{"formula": "Cu2OsTaO6", "sg": "R-3", "xc": "r2SCANh", "computed direct gap Eg^dir [eV]": 0.54, "volumetric mass density [g/cm³]": 9.28}
{"formula": "monoclinic MnCu7Al2Si2", "sg": "P2/c, monoclinic", "xc": "r²SCAN", "largest site-resolved magnetic moment [μB]": 3.74, "saturation magnetisation μ_0M_s [T]": 0.00, "unsigned degree of spin polarisation at EF [%]": 0.00, "magnetic energy difference ΔE = E_other − EFM (lowest-energy other order) [meV per magnetic atom]": -180}
{"formula": "orthorhombic ZrTi2Co", "sg": "Cmcm, orthorhombic", "xc": "r²SCAN", "net spin moment [Bohr magnetons per atom]": 0.00}
{"formula": "corundum-type Mg4Ta2O9", "xc": "r²SCAN", "E_form [eV atom⁻¹]": -3.10}
{"formula": "monoclinic Mg3Fe13V8O32", "sg": "C2/m, monoclinic", "xc": "r2SCANh", "atomic volume [Å3/atom]": 10.4}
{"formula": "monoclinic Fe3ScO6", "sg": "P2_1, monoclinic", "xc": "r2SCAN+U", "B0 [GPa]": 173}
{"formula": "tetragonal ScZn2Ga", "sg": "P4/mmm, tetragonal", "xc": "r²SCAN", "volumetric mass density [g/cm³]": 6.20, "energy relative to competing phases [meV atom⁻¹]": 73, "atomisation energy per atom [eV atom⁻¹]": 2.85, "density of states at the Fermi energy [per eV per atom]": 0.52}
{"formula": "Heusler Pd2MnAl", "sg": "Fm-3m", "xc": "r²SCAN", "remark": "the magnetic order is undecided", "net spin moment [Bohr magnetons per atom]": 1.09}
{"formula": "Mg3Mo2O6", "sg": "C2/c", "xc": "r2SCAN+U", "net spin moment [Bohr magnetons per atom]": 0.00}
{"formula": "Fe8Al", "sg": "R-3", "case": "(22-43) surface", "xc": "r²SCAN", "vacuum work function [eV]": 3.75}
{"formula": "orthorhombic Ti2NbCr3Si3", "sg": "Amm2, orthorhombic", "xc": "r²SCAN", "net spin moment [Bohr magnetons per atom]": 0.58}
{"formula": "orthorhombic CaIn2O4", "sg": "Cmcm, orthorhombic", "case": "non-spin-polarized", "xc": "r²SCAN", "volumetric mass density [g/cm³]": 6.26, "atomisation energy per atom [eV atom⁻¹]": 4.86}
{"formula": "monoclinic Nb3V2Te4", "sg": "Cm, monoclinic", "xc": "r²SCAN", "largest site-resolved magnetic moment [μB]": 2.17, "saturation magnetisation μ_0M_s [T]": 0.00, "unsigned degree of spin polarisation at EF [%]": 0.00, "magnetic energy difference ΔE = E_other − EFM (lowest-energy other order) [meV per magnetic atom]": -118}
{"formula": "orthorhombic ScGaSb2", "sg": "Pnma, orthorhombic", "xc": "r2SCAN+rVV10", "volumetric mass density [g/cm³]": 5.72, "energy relative to competing phases [meV atom⁻¹]": 217, "atomisation energy per atom [eV atom⁻¹]": 3.66, "density of states at the Fermi energy [per eV per atom]": 0.20}
{"formula": "cubic Mn2VGa", "sg": "Fm-3m, cubic", "xc": "r²SCAN", "modulus of rigidity (G) [GPa]": 67, "Young's modulus [GPa]": 166}
{"formula": "hexagonal Cr5Si3", "xc": "r2SCAN+rVV10", "E_form [eV atom⁻¹]": -0.23, "lab value": "Cr5Si3 (I4/mcm): formation enthalpy -270 kJ/mol"}
{"formula": "orthorhombic TaCoSi2", "sg": "Immm, orthorhombic", "xc": "r²SCAN", "net spin moment [Bohr magnetons per atom]": 0.00}
{"formula": "InNbF8", "sg": "Cmmm", "xc": "r2SCAN+rVV10", "E_form [eV atom⁻¹]": -3.06}
{"formula": "orthorhombic Pd2S", "sg": "Fmm2, orthorhombic", "xc": "r2SCAN+rVV10", "E_form [eV atom⁻¹]": -0.29}
{"formula": "rhombohedral NiBTe3", "sg": "R-3, rhombohedral", "xc": "r2SCAN+rVV10", "net spin moment [Bohr magnetons per atom]": 0.00}
{"formula": "In2Al", "sg": "P-1", "xc": "r²SCAN", "computed bandgap [eV]": 0.00}
{"formula": "ZnFeAl2Te6", "sg": "R-3m", "xc": "r2SCAN+rVV10", "E_form [eV atom⁻¹]": -0.28}
{"formula": "monoclinic Fe2Ti8O19", "sg": "C2/m, monoclinic", "xc": "r2SCAN+U", "energy lowering from the most stable collinear to a spiral spin structure [meV per magnetic atom]": 2.4, "spin-spiral period length 2π/q [Å]": 9, "angular deviation δθ from collinearity for the nearest twisted spin pair in the magnetic spiral [°]": 59, "turn angle per unit length of the magnetic spiral [° per nm]": 406}
{"formula": "monoclinic K2Ti5Te8", "sg": "P2/m, monoclinic", "xc": "r²SCAN", "remark": "the magnetic order is undecided", "largest site-resolved magnetic moment [μB]": 0.96, "saturation magnetisation μ_0M_s [T]": 0.09, "unsigned degree of spin polarisation at EF [%]": 35}
{"formula": "tetragonal CaTi2Te5", "sg": "P4/mmm, tetragonal", "xc": "r²SCAN", "volumetric mass density [g/cm³]": 5.51, "energy relative to competing phases [meV atom⁻¹]": 336, "atomisation energy per atom [eV atom⁻¹]": 3.61, "density of states at the Fermi energy [per eV per atom]": 0.36}
{"formula": "ScPtAs", "sg": "F-43m", "xc": "r²SCAN", "net spin moment [Bohr magnetons per atom]": 0.00}
{"formula": "cubic Cu6GeWS8", "sg": "F-43m, cubic", "xc": "r²SCAN", "E_form [eV atom⁻¹]": -0.48}
{"formula": "CoAlB", "sg": "Pmmm", "xc": "r²SCAN", "atomic volume [Å3/atom]": 9.8}
{"formula": "Hf3WN6", "sg": "P2221", "xc": "r²SCAN", "computed bandgap [eV]": 1.22}
{"formula": "triclinic Y2ScZrO5N", "sg": "P1, triclinic", "xc": "r²SCAN", "E_form [eV atom⁻¹]": -3.43}
{"formula": "HfV4O6", "sg": "C2", "xc": "r2SCAN+U", "B0 [GPa]": 159}
{"formula": "monoclinic Ca6Mg3Al(10-1)", "sg": "P2_1/m, monoclinic", "xc": "r²SCAN", "E_surf [J/m^2]": 0.64}